Crystal, Method, Remark, Relative stability of substitutional B (energy above the lowest-energy B state there) [eV], Energy penalty for interstitial occupancy by B relative to its most stable state there [eV]
B diffusion along the Σ11 (113)[1-10] symmetric tilt grain boundary in fcc Rh, r2SCAN meta-GGA, this method missed its lab check, 1.59, 0.00
B bulk diffusion in Mo (bcc), GGA-PBEsol, the same calculation in r2SCAN missed its lab check, 0.19, 0.00